First-principles data

zinc-blende GaAs (F-43m), N on As's site next to a vacancy of Ga, charge -3, C3v symmetry by HSE06 at r2SCAN's lattice => average distance between the defect N and its 3 neighbouring Ga atoms in a supercell of 64 lattice sites sampled at a single k-point 1.919 Å